{"formula": "SrPbF4", "sg": "P4/mmm", "xc": "r²SCAN+rVV10", "mean atomic volume [A^3/atom]": 16.5}
{"formula": "Na2LiCuTe2", "sg": "P-4m2", "xc": "HSEsol", "formation enthalpy [eV/atom]": -0.89}
{"formula": "Na18AuV5Cl36", "sg": "P2/m", "xc": "HSE06", "formation enthalpy [eV/atom]": -1.76}
{"formula": "YZrAs2", "sg": "R-3m", "xc": "r²SCAN, quasi-harmonic to first order", "α_V/3 at room temperature (r2SCAN) [10⁻⁶/K]": 9.6, "r2SCAN average linear TEC in the range 300–1000 K [10⁻⁶/K]": 10.1, "mode-averaged Grüneisen parameter at room temperature calculated with the r²SCAN functional": 1.64, "α_V B_T (300 K, r²SCAN) [MPa/K]": 2.92}